First-principles data

formula & symmetry & theory & average volume per atom [Å3/atom] \\
\hline
Sn5CdO6 & P4mm, tetragonal & r2SCAN+D3(BJ) & 17.1 \\